According to PBEsol (partly with r²SCAN force constants) + T-matrix and Boltzmann transport, the nickel interstitial (Niᵢ) in 4H-SiC (space group P6₃mc, No. 186) (4H polytype, neutral charge state, defect concentration 1 × 10²⁰ cm⁻³, directionally averaged) (remark: the same calculation in r2SCAN missed its lab check; from a small supercell, whose images affect the defect strongly) has a lattice thermal conductivity reduction at 300 K of 57 % and an excess thermal resistivity at 300 K of 3.1 m K/kW.